DFT results

Task: estimate the r2SCAN result for the (101) surface of HfTiCu2Sn4 (P4mm) (ending in half a plane of Sn over Sn).
Answer: workfunction 4.53 eV

Q: What does r²SCAN+rVV10 give for the (0001) surface plane of HgGeTe (P3m1) (half a layer of Hg termination above Ge)?
A: The workfunction is 3.53 eV.

Q: What does r2SCAN give for the (010) surface plane of Au<sub>2</sub>Y<sub>7</sub>Te<sub>2</sub> (Imm2) (half a layer of YTe<sub>2</sub> termination above Y)?
A: The workfunction is 3.52 eV.

Task: estimate the r2SCAN result for the (111) surface plane of dicobalt boride (Fddd) (Co termination above 2 Co).
Answer: workfunction 4.32 eV

Task: estimate the r2SCAN result for the (10-10) surface plane of InNiY (P-62m) (Y termination above Ni).
Answer: workfunction 3.32 eV

Task: estimate the r2SCAN result for the (001) surface plane of PtY<sub>6</sub>Se<sub>2</sub>S<sub>3</sub> (C2/m) (S termination above Y and Se).
Answer: workfunction 3.83 eV

Task: estimate the r2SCAN result for the (101) surface plane of SnFeZnO<sub>4</sub> (Imma) (Fe termination above Zn).
Answer: workfunction 3.84 eV

Q: What does r2SCAN give for the (0001) surface of Zr6CuBi2 (P-62m) (ending in Zr3Cu over Zr3Bi2)?
A: The workfunction is 3.36 eV.

Q: What does r2SCAN give for the (001) surface of SrMnNiP2 (I-4m2) (ending in half a plane of Sr over P)?
A: The workfunction is 1.56 eV.

Q: What does r2SCAN give for the (001) surface of La3Ni2As2N3 (I4/mmm) (ending in LaN over N)?
A: The workfunction is 1.86 eV.

Q: What does r2SCAN give for the (10-10) surface plane of MnTmGe (P-62m) (Tm termination above Ge)?
A: The workfunction is 2.89 eV.

Task: estimate the r2SCAN result for the (111) surface plane of cubic perovskite YbCsF<sub>3</sub> (Pm-3m) (CsF<sub>3</sub> termination above Yb).
Answer: workfunction 2.81 eV